Calculated properties

* bare α-quartz SiO2(0001) surface, dangling bonds closed by siloxane bridges, band of the symmetric Si-C stretch of CH3 bonded to Si (mixed with the motion of the slab's own bonds; one mode per cell) at the reacting site after the step SiMe3(NMe2) → SiMe3* + NMe2*, 1.4 nm² cell: r2SCAN+rVV10 (remark: not checked against measurements; the product may have lower forms; less sure, as it couples to atoms that were held) per-cell infrared absorption intensity for light polarized normal to the surface 7.4 km/mol
* Al3Zr (zirconium trialuminide) (space group I4/mmm), unsupported 5.38-nm-thick nanosheet with (001) faces, made, D023 structure, 37 atomic layers, both faces Al-terminated and cut 2.14 Å above the next Al/Zr layer, 300 K, current along [010]: PBEsol on rescaled r2SCAN geometries (remark: not checked against measurements) Sharvin conductance per unit width 30.5 G₀/nm, conductance per unit cross-section in the ballistic limit 0.440 ×10¹⁵ S/m², ballistic conductance per unit area normalised by its bulk value 0.997, relative conductivity σ/σ_bulk (constant-τ approximation, same τ for both) 0.937
* substrate-free HfO2 film 8 cation layers thick, cut parallel to the (112) plane of the tetragonal P42/nmc crystal, indexed on a 3.6 × 3.6 × 5.2 Å cell, with 2 H2O taken up on each face per 36 Å² cell: PBEsol on r2SCAN+rVV10 geometries (remark: the same calculation in r2SCAN+rVV10 missed its lab check; it may have no barrier to the lower form; only metastable) E_surf (mean of both faces, relative to the crystal and free H2O at 0 K) 0.09 J m-2
* O-decorated Σ9 (221)[1-10] symmetric tilt grain boundary in fcc Ir, substituting for Ir, 4.51 solute atoms per nm²: LAK + Landauer transport (remark: the same calculation in r2SCAN missed its lab check on pure metals' clean boundaries; may not be converged) added area-specific resistance vs. the undoped boundary 0.353 fΩ m², area-normalized resistance 1.03 fΩ m², electron reflection coefficient R (mean) 66.4 %, G/A (Landauer) 0.6466 ×10¹⁵ S/m²